r2SCAN+rVV10 predicts that cubic Ba3Ir4Sn4 [I-43m] has a D_calc of 9.94 g/cm³, a decomposition energy ΔEd (compound minus competing phases) of -11 meV per atom, an atomisation energy per atom of 5.19 eV/atom and a total density of states (TDOS) at EF of 0.62 per eV per atom.